## bilayer of H-WSTe (Te-W-S from the bottom) on MoSe2 sliding from AbA BcB to AbA CaC stacking, bottom-up stacking notation, uppercase anions, strained into a commensurate 1×1 cell
rev-vdW-DF2 results
remark: not checked against measurements
lattice parameter: 3.320 Å
change in electrostatic potential difference across the slab (vacuum above minus vacuum below): 78.9 mV
switchable 2D polarization (half the absolute change in out-of-plane dipole moment per unit area): 0.349 pC/m

## R-stacked bilayer H-MoTe₂ along the AbA BcB → AbA CaC sliding path, 4 GPa out-of-plane compression, bottom-to-top site notation, anions capitalized
rev-vdW-DF2 results
remark: not checked against measurements
fixed lattice constant (a = a_monolayer): 3.523 Å
change in electrostatic potential difference across the slab (vacuum above minus vacuum below): 206.7 mV
switchable 2D polarization (half the absolute change in out-of-plane dipole moment per unit area): 0.915 pC/m
single-layer 2D elastic constant C11: 88.5 N/m
single-layer 2D elastic constant C12: 19.6 N/m

## stack of MoS2, MoS2 and WS2 (bottom to top) in AbA BcB CaC stacking, bottom-up stacking notation, uppercase anions, strained into a commensurate 1×1 cell
optB86b-vdW results
remark: not checked against measurements
lattice parameter: 3.164 Å
interlayer E_bind (per interface): 25.13 meV Å⁻²
Δφ (electrostatic potential in vacuum, above minus below): -82.2 mV
out-of-plane 2D polarisation (positive upwards): -0.728 pC/m

## 5-layer stack of WSe2 in AbA BcB CbC BcB CaC stacking, stacking sequence read from the bottom up, capital letters denote anions
LDA results
remark: not checked against measurements
fixed lattice constant (a = a_monolayer): 3.252 Å
Δφ (electrostatic potential in vacuum, above minus below): -132.6 mV
out-of-plane 2D polarisation (positive upwards): -1.174 pC/m

## antiparallel bilayer ZrSe₂ sliding from AbC AcB to AbC BaC stacking, 2 GPa out-of-plane compression, bottom-to-top site notation, anions capitalized
rev-vdW-DF2 results
remark: not checked against measurements
fixed lattice constant (a = a_monolayer): 3.768 Å
change in electrostatic potential difference across the slab (vacuum above minus vacuum below): -207.5 mV
switchable 2D polarization (half the absolute change in out-of-plane dipole moment per unit area): 0.919 pC/m
single-layer 2D elastic constant C11: 67.3 N/m
single-layer 2D elastic constant C12: 12.7 N/m

## a bilayer of α-In2Se3-type In2S3 (fourfold side down) on α-In2Se3-type In2S3 (fourfold side up) sliding from AcBbA BaAcB to AcBbA CbBaC stacking, sites lettered from the bottom, anions in capitals
LDA results
remark: not checked against measurements; a layer's own planes slip at some shifts, so it may keep its form only by symmetry
fixed lattice constant (a = a_monolayer): 3.824 Å
peak interlayer shear stress (out of AcBbA CbBaC stacking): 414 MPa

## bilayer of MoSSe (Se-Mo-S from the bottom) on WSe2 sliding from AbA BaB to AbA CbC stacking, bottom-up stacking notation, uppercase anions, strained into a commensurate 1×1 cell
LDA results
remark: not checked against measurements
lattice parameter: 3.216 Å
change in electrostatic potential difference across the slab (vacuum above minus vacuum below): 14.8 mV
switchable 2D polarization (half the absolute change in out-of-plane dipole moment per unit area): 0.066 pC/m
energy barrier along the sliding pathway from the AbA BaB-stacked structure: 40.50 meV per unit cell
sliding barrier per unit area Eb/A from AbA BaB stacking: 4.521 meV Å⁻²
activation energy for interlayer sliding from AbA CbC stacking: 1.27 meV per unit cell

## bilayer of WSSe (Se-W-S from the bottom) on WSSe (S-W-Se from the bottom) sliding from AbA BaB to AbA CbC stacking, stacking sequence read from the bottom up, capital letters denote anions
optB86b-vdW results
remark: not checked against measurements
fixed lattice constant (a = a_monolayer): 3.232 Å

## antiparallel bilayer of SnSe2 on GaSe sliding from AbbA BaC to AbbA CbA stacking, bottom-up stacking notation, uppercase anions, strained into a commensurate 1×1 cell
LDA results
remark: not checked against measurements
lattice parameter: 3.736 Å
change in electrostatic potential difference across the slab (vacuum above minus vacuum below): 16.6 mV
switchable 2D polarization (half the absolute change in out-of-plane dipole moment per unit area): 0.073 pC/m
sliding barrier (out of AbbA CbA stacking): 23.14 meV per unit cell
sliding barrier per area (out of AbbA CbA stacking): 1.914 meV/Å²
sliding barrier (out of AbbA BaC stacking): 13.66 meV per unit cell

## bilayer of α-In2Se3-type Ga2Se3 (fourfold side down) sliding from AbBcA BaAcB to AbBcA CbBaC stacking, stacking sequence read from the bottom up, capital letters denote anions
LDA results
remark: not checked against measurements
fixed lattice constant (a = a_monolayer): 3.736 Å

## 3-layer stack of WSi2N4 in AbBcBbA BcCaCcB AbBcBbA stacking, stacking sequence read from the bottom up, capital letters denote anions
rev-vdW-DF2 results
remark: not checked against measurements
fixed lattice constant (a = a_monolayer): 2.909 Å
interlayer E_bind (per interface): 23.54 meV Å⁻²
Δφ (electrostatic potential in vacuum, above minus below): 0.0 mV
out-of-plane 2D polarisation (positive upwards): 0.000 pC/m

## 5-layer stack of BN in Ab Ca Ab Ca Ac stacking, stacking sequence read from the bottom up, capital letters denote anions
optB86b-vdW results
remark: not checked against measurements
fixed lattice constant (a = a_monolayer): 2.510 Å
interlayer E_bind (per interface): 25.51 meV Å⁻²
Δφ (electrostatic potential in vacuum, above minus below): -143.3 mV
out-of-plane 2D polarisation (positive upwards): -1.269 pC/m

## antiparallel bilayer of GaSe sliding from AbbA BaaB to AbbA CbbC stacking, stacking sequence read from the bottom up, capital letters denote anions
r²SCAN+rVV10 results
fixed lattice constant (a = a_monolayer): 3.751 Å

## a 4-layer stack of MoSe2 in AbA CaC AbA BcB stacking, sites lettered from the bottom, anions in capitals
optB86b-vdW results
remark: not checked against measurements
fixed lattice constant (a = a_monolayer): 3.291 Å
interlayer E_bind (per interface): 24.97 meV Å⁻²
Δφ (electrostatic potential in vacuum, above minus below): -52.3 mV
out-of-plane 2D polarisation (positive upwards): -0.463 pC/m

## a 5-layer stack of WS2 in AbA BcB CaC BcB CaC stacking, sites lettered from the bottom, anions in capitals
rev-vdW-DF2 results
remark: not checked against measurements
fixed lattice constant (a = a_monolayer): 3.170 Å
interlayer E_bind (per interface): 22.54 meV Å⁻²
Δφ (electrostatic potential in vacuum, above minus below): -122.1 mV
out-of-plane 2D polarisation (positive upwards): -1.081 pC/m

## a parallel bilayer of SnSe2 on ZrSe2 sliding from AbC AbC to AbC BcA stacking, sites lettered from the bottom, anions in capitals, strained to a common lattice
r²SCAN+rVV10 results
remark: not checked against measurements
lattice parameter: 3.804 Å
biaxial strain in the ZrSe₂ layer: 0.32 %
biaxial strain in the SnSe₂ layer: -0.32 %
change in electrostatic potential difference across the slab (vacuum above minus vacuum below): -51.7 mV
switchable 2D polarization (half the absolute change in out-of-plane dipole moment per unit area): 0.229 pC/m
interlayer binding energy (in AbC AbC stacking): 17.03 meV/Å²